Computed values

Q: What does LDA give for ordered Rb0.5Na0.5GeH3 in Pm, no. 6?
A: The formation enthalpy is -0.23 eV per atom.

Task: estimate the PET-OMAD-S (machine-learned potential) result for ordered Ti1.5Zr1.5MoC4 in P3m1, no. 156.
Answer: formation enthalpy -0.03 eV per atom